Task: estimate the GGA-PBEsol result for HgMg4SeTe4 in Cm (pressure: 4.5 GPa).
Answer: cell volume per atom 29.1 Å3/atom